Calculated properties

Within r2SCAN, AlB₆N₄P₃ (space group R3m) is found to have an E_form of -0.54 eV/atom.